First-principles data

| compound | space group | case | functional | remark | result |
|---|---|---|---|---|---|
| clean TiN(100) slab versus an a-Si3N4 slab with mixed termination (4.3 NH2 + 4.3 NH per nm²) | - | initial uptake of tricarbonyl(2,3-dimethylbutadiene)ruthenium after the inhibitor bis(dimethylamino)dimethylsilane (100 Pa; a layer with a one-molecule gap in each cell wherever it stays), at 10 Pa precursor | transition-state theory on rev-vdW-DF2//r²SCAN+rVV10 (no better than guessing on published processes) | this method missed its lab check on sticking probabilities; first steps on ideal surfaces, not a film's selectivity; one patch of a glass that a learned potential made; the limits are for a further step that takes 1 s or no time; the slab has a lower form; this approach missed its lab check on selectivity; uptake on TiN(100) is rough | lower-bound log₁₀ uptake-rate ratio, TiN(100)/Si3N4, at 150 °C 15.7; lower-bound log₁₀ uptake-rate ratio, TiN(100)/Si3N4, at 250 °C 12.1; lower-bound log₁₀ uptake-rate ratio, TiN(100)/Si3N4, at 350 °C 9.7; upper bound on log10(r_TiN(100)/r_Si3N4) at 150 °C 17.1; upper bound on log10(r_TiN(100)/r_Si3N4) at 250 °C 13.4; upper bound on log10(r_TiN(100)/r_Si3N4) at 350 °C 10.9 |
| isolated neutral Fe–As atom pair | - | lowest of the calculated electronic states | scalar-relativistic r²SCAN | - | highest occupied molecular orbital energy at a separation of 0.6 Å -3.00 eV; highest occupied molecular orbital energy at a separation of 0.7 Å -5.36 eV; highest occupied molecular orbital energy at a separation of 0.8 Å -5.17 eV; highest occupied molecular orbital energy at a separation of 0.9 Å -5.28 eV; highest occupied molecular orbital energy at a separation of 1 Å -4.55 eV; highest occupied molecular orbital energy at a separation of 1.1 Å -3.82 eV |
| amorphous oxide of In and Ga in the atomic ratio 1:1 | - | O atom (bonded to 1 In and 2 Ga; 3.67 Å from the defect) at an O vacancy holding one H (charge -1; as H on metal; the missing O was bonded to 3 In; nearest metals In at 1.6 Å, In at 2.1 Å, Ga at 3.1 Å, In at 3.5 Å and In at 3.6 Å) | DFT (r2SCAN) | not checked against measurements; a learned potential made the glass; it may ionize in a larger cell; metals trap two of the electrons, and in HSE06 such forms are almost never as stable as charge +1; without the cell's charged background, about 0.2 eV higher per unit of positive charge; with the core hole its sign may differ | ΔEB(O 1s, initial state) with respect to the pristine-film O average -0.34 eV; initial-state O 1s core-level shift (CLS) from the same atom's binding energy in the pristine structure -0.23 eV |
| the reaction Ru(EtCp)(dmpd)* → Ru(cyclo[C(CHCH3)CHCHCHCH])(dmpd)* + H* on Ru(0001) precovered with 5.0 H per nm² | - | 1.59 nm² cell, dmpd: 2,4-dimethylpentadienyl | r²SCAN+rVV10//rev-vdW-DF2 | the same calculation in rev-vdW-DF2 missed its lab check on clean surfaces' barriers; the search may have missed a lower arrangement of the layer; any barrier to entering the layer is left out | transition-state energy relative to the gas-phase reactant -1.53 eV |
| Ir_5 on single-layer WS2 | - | lowest-energy isomer identified, without surface reaction | DFT (PBEsol) | the same calculation in r2SCAN+rVV10 missed its lab check; rests on an intact structure that is metastable against reacting with the surface | splitting energy into 3-atom + 2-atom adsorbed clusters 4.21 eV |
| elementary step CH2C(C)O* + O* → CHC(C)O* + OH* on Mo(321) | - | - | RPBE//rev-vdW-DF2 | - | barrier height from the separately adsorbed reactants 1.46 eV |
| amorphous Si3N4 film surface with NH2 and NH site densities of 4.3 and 4.3 nm⁻², respectively | - | reaction Mo(CO)6 → Mo(CO)5* + CO at a full inhibitor layer of acetylacetone (enol) (bound by Hacac + NH2* → C5H7O2* + NH3; 3.4 per nm²), 1.16 nm² periodic slab, gas held at 10 Pa | transition-state theory on rev-vdW-DF2//r²SCAN+rVV10 | not checked against measurements; from a constrained structure, not a true saddle; its edge-sharing tetrahedra may be unusually reactive; one patch of a glass that a learned potential made; the final products' energy is unknown; the slab has a lower form; with estimated vibrations | common logarithm of the net per-site reaction rate in s⁻¹ at 150 °C, competition from other reactions ignored -69.8; common logarithm of the net per-site reaction rate in s⁻¹ at 250 °C, competition from other reactions ignored -56.5; common logarithm of the net per-site reaction rate in s⁻¹ at 350 °C, competition from other reactions ignored -47.5 |
| monoclinic hafnium dioxide | - | Re on the Hf site, spin state with total moment 1 μB for defect charge -2 and 0 μB for defect charge -3, metastable form of the defect at charge -2 | hybrid DFT (HSE06) | one charge is never the lowest (negative U); such values missed their lab check | relaxation energy in charge state -2, from the equilibrium geometry of charge state -3 0.88 eV; mean number of phonons emitted (Huang–Rhys factor) on relaxing in charge state -2 from the charge -3 geometry 23; effective phonon energy at charge -2, -2/-3 configuration coordinate 30 meV; relaxation energy in charge state -3, from the equilibrium geometry of charge state -2 0.84 eV; mean number of phonons emitted (Huang–Rhys factor) on relaxing in charge state -3 from the charge -2 geometry 22; effective phonon energy at charge -3, -2/-3 configuration coordinate 31 meV |
| wurtzite AlN | P63mc | Ge on N's site, net spin 2 μB at charge +3 and 3 μB at charge +2 | DD-r²SCAN | one charge is never the lowest (negative U); such values missed their lab check | vertical emission energy for radiative capture of an electron by the defect in charge state +3 2.55 eV; vertical photoionization energy for electron emission from charge state +2 6.38 eV; vertical emission energy for radiative hole capture at charge state +2 0.26 eV; vertical photoionisation energy for hole release from charge state +3 4.10 eV |
| clean amorphous InGaZnO4 surface | - | intact adsorbed AsH3, surface coverage 0.86 nm⁻² | r²SCAN on r²SCAN+rVV10 geometries | one small patch, and a learned potential made the glass | vacuum level with the adsorbate relative to that of the adsorbate-free surface -0.86 eV |
| single In-for-Ta substitution 0.8 Å under the terminating Si plane of TaSi2(10-12) | - | optimized geometry has In off its nominal site | rev-vdW-DF2 | - | Δz of In from the topmost clean-surface atoms (positive outward) 0.79 Å; off-site displacement of In 1.58 Å; closest indium–silicon contact distance 2.79 Å; Bader charge on In 0.40 e; Δr_max (host atoms) 0.84 Å |
| one nitrogen atom introduced into the amorphous WN structure | - | in one cell, at the highest saddle of the easiest endless path, with nearby atoms N 1.75, W 1.86, W 1.93 Å away, without zero-point energy | RPBE on rescaled r²SCAN geometries | not checked against measurements; exchange with the host's own atoms wasn't searched, and may be easier; for H in metallic glasses such barriers are mostly above the measured ones; a learned potential made the glass | permeability activation energy EΦ per atom referenced to N2(g) 2.39 eV; diffusion activation energy ED 2.43 eV |
| near-interfacial V_O in an amorphous SiO2/InGaZnO4 bilayer, both layers amorphous | - | 3.1 angstroms inside the InGaZnO4 (amorphous) from interface 2 | DFT (r2SCAN) | one site in one model; the glass itself may hold the carrier; a lower structure may be missing; the same calculation in HSE06 missed its lab check | thermodynamic transition level ε(+2/0) relative to the valence band maximum of amorphous InGaZnO4 1.46 eV |
| isolated neutral Ag–Ta atom pair | - | b = 0 trajectory on the lowest electronic state found, as a function of relative translational energy | scalar-relativistic ωB97M-V | not checked against measurements; lacks spin-orbit coupling, which matters here | minimum internuclear distance at a collision energy of 1 eV 2.103 Å; minimum internuclear distance at a collision energy of 3 eV 1.957 Å; minimum internuclear distance at a collision energy of 10 eV 1.713 Å; minimum internuclear distance at a collision energy of 30 eV 1.464 Å; minimum internuclear distance at a collision energy of 100 eV 1.193 Å |
| zinc-blende GaP | F-43m | vacancy of Ga, charge -2, spin 1/2, about C3v symmetry, nucleus: Ga with 4 P at 2.32 to 2.39 Å, 4.48 Å from the atom with the most spin, mean of 6 alike | hybrid DFT (HSE06) | the isotropic part lacks core polarization | principal value of A(⁶⁹Ga) closest to zero -8.00 MHz; middle principal value of A(⁶⁹Ga) by magnitude -8.47 MHz; largest-magnitude principal value of the ⁶⁹Ga hyperfine tensor -9.01 MHz |
| loss of one H atom from adsorbed CHOH to the surface, forming COH* and H*, on Si-terminated NbSi2(10-12) | - | - | harmonic transition-state theory on RPBE//rev-vdW-DF2 | the surface itself rearranges | decadic logarithm of the forward rate coefficient in s⁻¹ at 200 °C 8.3; decadic logarithm of the forward rate coefficient in s⁻¹ at 300 °C 9.3; decadic logarithm of the forward rate coefficient in s⁻¹ at 400 °C 10.0 |
| AlMe3 adsorbed on Co(0001), with a full layer of H in fcc hollows | - | coverage 1.19 per nm², intact | vdW-DF2 | not checked against measurements | adsorption energy with respect to half a free trimethylaluminum dimer -0.25 eV |
| Y dissolved interstitially in a-SiCN:H with 39% H | - | charge q = +3, EF − E_VBM = Eg/2, mean of the per-cell minimum-energy sites | DD-PBE0 on r²SCAN geometries | not checked against measurements; the glass is a bond-switching model; the glass settled further in some cells | solution energy relative to a free Y atom -1.79 eV |
| the aqueous equilibrium [NbOF(OH)3(H2O)]⁻ ⇌ [NbOF(OH)4]²⁻ + H⁺ | - | - | PBE0-D3(BJ)/SMD//B3LYP-D4 with no outer waters and a literature proton hydration energy | the same calculation in ωB97M-V/SMD missed its lab check; the method's mean absolute error on like measurements is 4.1 log units | pKa (25 °C) 16.5 |
| isolated neutral V–Nb atom pair | - | lowest-energy state found, with respect to the isolated atoms | scalar-relativistic r²SCAN | not checked against measurements | interaction energy at a separation of 0.25 Å 9756.7 eV; interaction energy at a separation of 0.3 Å 6491.7 eV; interaction energy at a separation of 0.35 Å 4348.8 eV; interaction energy at a separation of 0.4 Å 3009.2 eV; interaction energy at a separation of 0.45 Å 2160.2 eV; interaction energy at a separation of 0.5 Å 1586.7 eV |
| gaseous Ru(CO)2(CNMe) | - | name: dicarbonyl(methyl isocyanide)ruthenium | PBE0-D3(BJ)//ωB97X-D3(BJ) | - | E(triplet) − E(singlet) 0.33 eV |
| reaction WH2F(g) → WHF(g) + H(g) | - | - | r²SCAN-D4//ωB97X-D3(BJ) | not checked against measurements | 0 K bond dissociation energy 3.02 eV |
| bare Ir(111) | - | O atom (bonded to H and C, and to Ir of the surface) of intact adsorbed CF3COOH, coverage 0.98 per nm² | PBEsol ΔSCF on r²SCAN+rVV10 geometries | not checked against measurements | binding-energy shift ΔEb of the O 1s photoemission peak after adding the work function of the surface without adsorbates, taking O attached to H and C in gas-phase CF3COOH as zero -3.32 eV |
| H-terminated Si(110) (except at the reaction site) | - | reaction GeH3SiH3(g) → GeH3* + SiH3* (dissociative adsorption) at two bonded surface atoms (bare Si and bare Si), A_cell = 1.25 nm² | r²SCAN+rVV10 | - | surface-normal dipole of the simulation cell at the TS minus that of the surface before reaction (positive outwards) 0.03 e Å; TS partial charge on the reacting Ge atom (Hirshfeld partitioning) 0.16 e; change in the cell's outward dipole (with the products adsorbed, from the surface before the step) 0.04 e Å |